We ran GFN1-xTB (tight binding) on beta-tin (space group No. 141) (+3% biaxial strain parallel to (001)) (remark: without LO-TO splitting) and found that its top optical phonon is 184 cm⁻¹. When Sn (β-Sn, I41/amd) is measured, the highest zone-centre phonon is 126.6 cm⁻¹ (Γ5 mode, zero-pressure value of fit to pressure data, Raman spectroscopy).

We ran DFT-PBEsol on TaNbMoC2 (space group No. 160) (remark: without LO-TO splitting) and found that its top optical phonon is 642 cm⁻¹.